| Formula | Functional | Result |
|---|---|---|
| orthorhombic Sr₃GeO(100) covered by SiO₂(100) (I4̄2d) | r²SCAN+rVV10 with HSE06 band edges | valence band discontinuity ΔEv (positive if higher in SiO₂) -6.60 eV; conduction band discontinuity ΔEc (positive if higher in SiO₂) 0.570 eV |
| perovskite CaSnO₃(010) covered by tetragonal K₂MgH₄(001) | r²SCAN+rVV10 with HSE06 band edges | valence band discontinuity ΔEv (positive if higher in K₂MgH₄) 0.167 eV; conduction band discontinuity ΔEc (positive if higher in K₂MgH₄) 0.563 eV |